amorphous indium zinc oxide with an atomic In:Zn ratio of 1:3, O atom (bonded to 2 In and 2 Zn; 3.30 Å from the defect) at an O vacancy (charge +2; the missing O was bonded to 1 In and 3 Zn; nearest metals Zn at 2.1 Å, Zn at 2.1 Å, In at 2.5 Å, Zn at 2.8 Å and In at 3.3 Å)
functional: r2SCAN
remark: not checked against measurements; a learned potential made the glass; without the cell's charged background, about 0.2 eV higher per unit of positive charge; with the core hole its sign may differ
initial-state chemical shift of the O 1s binding energy from its mean in the defect-free film: 0.06 eV
initial-state chemical shift of the O 1s XPS binding energy from the same atom's defect-free value: 0.06 eV

amorphous mixed oxide of indium, gallium and zinc in the atomic proportions 2:1:3, Ga atom (bonded to 4 O; 3.99 Å from the defect) at an O vacancy (charge 0; the missing O was bonded to 1 In, 1 Ga and 2 Zn; nearest metals Zn at 1.6 Å, Zn at 1.6 Å, In at 2.0 Å, Ga at 2.3 Å and Zn at 3.3 Å)
functional: HSE06 on r2SCAN geometries
remark: such values missed their lab check; a learned potential made the glass
⁷¹Ga C_Q: 13.5 MHz

amorphous indium zinc oxide with an atomic In:Zn ratio of 5:1, O atom (bonded to 4 In; 3.86 Å from the defect) at interstitial H (charge +1; as a hydroxyl; nearest metals Zn at 2.4 Å, In at 2.6 Å, Zn at 2.7 Å, In at 2.7 Å and In at 2.8 Å)
functional: r2SCAN
remark: not checked against measurements; a learned potential made the glass; without the cell's charged background, about 0.2 eV higher per unit of positive charge; with the core hole its sign may differ
initial-state chemical shift of the O 1s binding energy from its mean in the defect-free film: 0.01 eV
initial-state chemical shift of the O 1s XPS binding energy from the same atom's defect-free value: 0.11 eV

amorphous In-Ga oxide (In:Ga = 3:1), O atom (of those within 4 Å) whose 1s level changes most at an O vacancy (charge +2)
functional: r2SCAN with a full core hole
remark: such values missed their lab check; a learned potential made the glass; some sites aren't minima in HSE06; some sites include a lasting rearrangement of the glass
mean O K-edge absorption onset over 35 sites (cross-section threshold 0.25 Mb, 1 eV broadening, calibrated to the measured ZnO peak): 531.68 eV
onset energy E_onset of the O K absorption edge at 0.25 Mb (smallest of 35 site values, 1 eV broadening, calibrated against the measured ZnO peak): 530.75 eV
max E_onset of the O K edge (35 sites, σ_abs = 0.25 Mb, broadening 1 eV, aligned to exp. ZnO peak): 532.60 eV
site-to-site variation in the oxygen K-edge onset (1σ, 35 sites): 0.46 eV
site-averaged oxygen K-edge X-ray absorption onset for the 7 atoms bound to 2 indium and 1 gallium (taken at 0.25 Mb after 1 eV broadening and calibration to the experimental peak of ZnO): 531.78 eV
site-averaged oxygen K-edge X-ray absorption onset for the 6 atoms bound to 2 indium and 2 gallium (taken at 0.25 Mb after 1 eV broadening and calibration to the experimental peak of ZnO): 532.21 eV

rutile TiO2 with 2 Al for Ti and 1 O vacancy in 8 formula units, lowest arrangement found, (101) film clamped to the lattice of IrO2, space group P1
functional: LDA
remark: not checked against measurements; the film keeps a shear from its dopants' order
in-plane strain imposed via the basal lattice parameter (positive = tensile): -1.42 %
in-plane misfit strain from the c lattice constant (tensile positive): 7.26 %

zinc blende AlAs [F-43m], Ag interstitial migration, path: the lowest for long-range travel, charge +1
functional: PBEsol
remark: not checked against measurements
activation energy for migration: 0.31 eV

cubic O3Y2, substitutional Zr on the Y site paired with substitutional Zr on the Y site (Zr_Y–Zr_Y), charge -1, spin 1/2, on the Y site with 6 O at a mean 2.28 Å and the Y site with 6 O at a mean 2.28 Å, about C1 symmetry, nucleus: Zr with 6 O at 2.10 to 2.81 Å, part of the defect, 3.49 Å from the atom with the most spin
functional: r2SCAN on HSE06 geometries
remark: not checked against measurements
⁹¹Zr quadrupole coupling constant CQ: -57.5 MHz

interstitial O in amorphous In-Ga-Zn oxide (In:Ga:Zn = 3:1:1), mean over sites
functional: r2SCAN
remark: a learned potential made the glass; not checked against measurements; it may sooner change its charge at most sites; a lower hop is often missed
lowest single-hop barrier (charge -2, the spare oxide ion moves on): 0.88 eV
lowest single-hop barrier (charge 0, the O-O bond passes to another pair of O): 1.03 eV

OH-terminated α-cristobalite SiO2(101) bearing 4.9 single Si–OH groups per square nanometer, O atom (in C4H10GaO3; bonded to O and Ga; accepting an H bond from O) of the adsorbed product of the step O-GaEt2* + O3 → O-GaEt(OOOEt)* (earlier: GaEt3 binds at O-H and loses Et as C2H6), at a coverage of 0.61/nm²
functional: r2SCAN+rVV10
remark: the product may have lower forms
O-O bond distance: 1.44 Å
length of the O–Ga bond: 1.85 Å
accepted H-bond length (H···acceptor, O donor): 1.63 Å
vertical position with respect to the top non-H surface atom prior to adsorption: 1.2 Å

wurtzite OZn [P63mc], substitutional Co on the Zn site (Co_Zn), charge-neutral, N↑ − N↓ = 3
functional: HSE06
on-site force constant of Co along the softest direction: 11.6 eV/Å²
Co self-force constant in the principal direction of intermediate stiffness: 12.3 eV/Å²
on-site spring constant k_max of cobalt in the direction of greatest stiffness: 12.3 eV/Å²

zinc blende Si0.5Ge0.5 [F-43m], substitutional Sn on the Ge site paired with a Si monovacancy (Sn_Ge–V_Si), ordered phase of the alloy, minimum-energy defect configuration at each q
functional: HSE06
remark: not checked against measurements
lowest eigenvalue of the elastic dipole tensor in charge state -1, with the Fermi level at the VBM (positive for lattice expansion): -18.8 eV
intermediate principal value of the elastic dipole tensor (positive = expansive) for charge state -1, Fermi level at the VBM: -2.0 eV
P1 in the -1 charge state for EF = Ev (elastic dipole principal values ordered P1 ≥ P2 ≥ P3, positive for dilatation of the crystal): 2.2 eV

amorphous mixed oxide of indium, gallium and zinc in the atomic proportions 1:4:1, O atom (bonded to 1 In and 3 Ga; to 1 In and 2 Ga without the defect; 3.20 Å from the defect) at an O vacancy holding two H (charge +2; as one H on metal and a hydroxyl; the missing O was bonded to 2 Ga and 1 Zn; nearest metals Ga at 1.8 Å, Ga at 1.9 Å, Zn at 2.6 Å, Ga at 2.9 Å and Ga at 3.7 Å)
functional: LAK on r2SCAN geometries
remark: such values missed their lab check; a learned potential made the glass
¹⁷O C_Q: 3.04 MHz

V_O–2H complex near the interface of SiO2 on the polar GaN faces, amorphous SiO2 on GaN(0001) (Ga face), interface no. 1, 2.5 Å from the interface into the SiO2
functional: TASK
remark: one site in one model; the defect moves or rebonds away from this site; the same calculation in HSE06 missed its lab check
ε(+2/0) − E_VBM, GaN: 1.37 eV

N dangling bond backed by two Si in which O replaces the N, close to the interface of Si3N4 and the polar faces of GaN, amorphous Si3N4 on GaN(000-1) (N face), interface no. 2, 2.5 Å from the interface into the Si3N4
functional: HSE06
remark: one site in one model; the glass itself may hold the carrier; this method missed its lab check
ε(+2/+1) − E_VBM, GaN: 0.66 eV

Ga2O3 in the amorphous phase, O atom (bonded to 3 Ga; 3.51 Å from the defect) at an O vacancy (charge +2; the missing O was bonded to 3 Ga; nearest metals Ga at 2.1 Å, Ga at 2.2 Å, Ga at 3.0 Å, Ga at 3.1 Å and Ga at 3.3 Å)
functional: HSE06 on r2SCAN geometries
remark: such values missed their lab check; a learned potential made the glass
¹⁷O C_Q: 6.24 MHz

AsTa [I41md], freestanding (001) thin film (t = 1.17 nm), thickness: 8 atomic layers, termination: asymmetric (Ta on top), top-side adsorbate: ordered O at 8.4 atoms/nm², temperature: 300 K, transport axis: in-plane <100> with the lower conductance
functional: PBEsol + non-self-consistent spin-orbit coupling on rescaled r2SCAN geometries
remark: not checked against measurements
width-normalized ballistic conductance: 4.57 G₀/nm
G_ballistic/A: 0.304 ×10¹⁵ S/m²
ballistic conductance per unit area normalised by its bulk value: 9.21
conductivity relative to bulk at the same constant relaxation time: 10.7

amorphous LaAlO3, one Ne atom, at one cell's bottleneck, in a ring of 2 Al, 2 La and 4 O atoms, centred 1.15 Å from the nearest atom of the undisturbed glass, closest contact Ne to O 2.33 Å
functional: rev-vdW-DF2 on r2SCAN+rVV10 geometries
remark: not checked against measurements; a learned potential made the glass; bonds of the glass change; the top is approximate, as no saddle converged
activation energy for permeation, from the gas phase to the top of the easiest path through the glass: 1.94 eV
overall diffusion barrier along the optimal minimum-energy path (MEP) through the glass, referenced to the lowest-energy site: 1.39 eV

gas-phase abstraction Pt(MeCp)(CH3)3 + O → Pt(cyclo[C(CH2)CHCHCHCH])(CH3)3 + OH
functional: PBE0-D3(BJ)//ωB97X-D3(BJ)
remark: the same calculation in ωB97M-V missed its lab check on activation energies
enthalpic barrier at 298 K from infinitely separated reactants along the triplet reaction path: -13.3 kJ mol⁻¹

unsaturated bond on a Ge atom bonded to three other Ge atoms, close to the interface of GeO2 on Ge(001), 1.5 Å into the Ge from interface 2, total charge 0, reaction: Ge-H + HF → Ge-F + H2
functional: r2SCAN+rVV10
remark: one path at one site in one model; the reactants have a lower arrangement; not checked against measurements
IS energy vs. isolated neutral passivated site + HF(g): -0.30 eV

the gas-phase reaction Mo(PF3)6 → Mo(PF3)5 + PF3
functional: a collision-limit estimate on ωB97M-V//PBE0-D3(BJ)
remark: not checked against measurements
log10 of an upper bound on the high-pressure rate constant in s⁻¹ at 200 °C: 1.0

amorphous indium gallium oxide with an atomic In:Ga ratio of 1:1, O atom (bonded to 2 In and 1 Ga at 1.81 to 2.17 Å), defect-free quenched configuration #8
functional: HSE06 on r2SCAN geometries
remark: such values missed their lab check; a learned potential made the glass; the sign means little, as η is near 1
¹⁷O C_Q: 2.79 MHz

wurtzite AlN [P63mc], interstitial N, charge -1, Cs symmetry, local vibrational mode: the only one, an asymmetric N-N-Al stretch
functional: r2SCAN
ω_harm: 1121 cm-1
harmonic wavenumber after ¹⁴N → ¹⁵N isotopic substitution at the defect N atom: 1101 cm-1
harmonic vibrational wavenumber after ¹⁴N → ¹⁵N isotopic substitution of one N atom 1.51 Å from the defect's N: 1108 cm-1

HfO4Si [I41/amd], substitutional La on the Hf site (La_Hf), charge +1, spin 1, about C1 symmetry, nucleus: Hf with 8 O at 2.04 to 2.29 Å, 2.08 Å from the atom with the most spin, mean of 2 alike
functional: r2SCAN on HSE06 geometries
remark: the defect's images may have set the spin's place
net unpaired spin inside the atomic Voronoi polyhedron: -0.011 electrons

bare Rh(111), surface Rh atom (bonded to 9 Rh, and to 2 C of the adsorbate; 0.2 Å above the adsorbate-free surface's top heavy atom; one of 2 alike) beside intact adsorbed Ru(EtCp)2, coverage 1.01 per nm²
functional: r2SCAN+rVV10
remark: partly dissociated, with a bond stretched by over 18%
min. Rh-Rh bond distance: 2.68 Å
Rh-Rh bond length (max): 2.81 Å
closest Rh–C contact distance to the adsorbate: 2.15 Å
longest Rh–C bond length to the adsorbate: 2.19 Å

4H-SiC (0001) bearing a single OH on each uppermost Si atom, ordered monolayer of the aminosilane C16H34F3NSi (O-H* + R-SiMe2(NMe2) → O-SiMe2R* + HNMe2, R = 12,12,12-trifluorododecyl), molecules packed at 2.44 per nm², 1 to a cell
functional: rev-vdW-DF2
remark: this kind of calculation missed its lab check; on the hexagonally stacked one of this polytype's two terraces
adlayer thickness from the outermost atom of the uncoated surface to that of the adsorbates, disregarding hydrogen: 10.4 Å

wurtzite GaN [P63mc], Li on Ga's site next to O on N's site, net spin 1 μB at charge 0 and 0 μB at charge -1
functional: r2SCAN
remark: such energies were too low in their lab check
Eem for electron capture at q = 0 (vertical, if radiative): 1.57 eV
vertical photoionization energy for hole emission from charge state 0: 0.79 eV

anatase TiO2 with 1 S for O in 16 formula units, stress-free, space group P1, the ideal anatase cell's axes a ≤ b
functional: PBEsol
remark: the same calculation in PBEsol on the r2SCAN+rVV10 structure missed its lab check; functionals give different space groups
electronic dielectric constant along a: 6.88
ε^∞_bb: 7.25
optical permittivity ε∞ along c: 6.51

α-AlF3(01-12), five-coordinated site, ligand transfer F* + BCl3 → Cl* + BFCl2, which hands Cl to a top Al atom (originally bonded to 5 F; already with 1 Cl in place of as many F), A = 1.92 nm² per surface cell
functional: ωB97M-V//r2SCAN+rVV10
remark: not checked against measurements
relative energy of the most stable bound configuration found, referenced to the separated reactants: -1.47 eV

hydroxylated monoclinic HfO2(-111) with terminal and bridging OH densities of 2.3 and 2.3 nm⁻² respectively, band of the C-C stretch of CH bonded to two C and Hf (mixed with the bend of CH bonded to two C and Hf; the higher in wavenumber of 2 such; 4 modes per cell) at the reacting site after the step O-H* + HfCp2Cl2 → O-Hf(C5H5)2Cl* + HCl, A_cell = 1.3 nm²
functional: rev-vdW-DF2
remark: the product may have lower forms
average bond length for the stretching mode: 1.421 Å

gaseous tBuF, name: tert-butyl fluoride
functional: G0W0@ωB97X-D3(BJ)//ωB97X-D3(BJ)
remark: not checked against measurements
binding energy of occupied level 9, counted from the highest, with levels of like energy grouped: 22.9 eV
binding energy of occupied level 10, counted from the highest, with levels of like energy grouped: 25.8 eV
binding energy of occupied level 11, counted from the highest, with levels of like energy grouped: 36.6 eV

amorphous In-Ga-Zn oxide (In:Ga:Zn = 1:1:2), O atom (bonded to 2 In and 2 Zn at 1.97 to 2.17 Å), defect-free, quenched sample 7
functional: HSE06 on r2SCAN geometries
remark: such values missed their lab check; a learned potential made the glass; the sign means little, as η is near 1
¹⁷O C_Q: -1.65 MHz

Al on Ga's site with added H near the interface of amorphous Al2O3 on amorphous InGaZnO4, 2.6 Å into the amorphous InGaZnO4 from interface 2
functional: HSE06
remark: one site in one model; not checked against measurements
passivation reaction energy at the midgap Fermi level of amorphous InGaZnO4, chemical potential set by H2 molecules (negative if exothermic): -2.17 eV